First-principles data

We ran DFT-LDA on Pd₂TaHfSi₄ (No. 6) and found that its density of states within about 0.2 eV of the Fermi level is 0.316 states/eV per atom.

When ZrTiSi4 (F222) (+1.12% shear strain between [010] and [100]) is calculated with GGA-PBE, the density of states within about 0.2 eV of the Fermi level is 0.364 states/eV per atom, the energy relative to the unstrained cell is 0.591 meV/atom and the shear stress is 1.077 GPa.

When C15 Rh₂La (No. 227) is calculated with r²SCAN (remark: doubtful), the density of states within about 0.2 eV of the Fermi level is 0.448 states/eV per atom.

We ran DFT-LDA on ZrSnSe4 (P-3m1) (on the lattice of ZrSnS4) and found that its density of states within about 0.2 eV of the Fermi level is 0.137 states/eV per atom.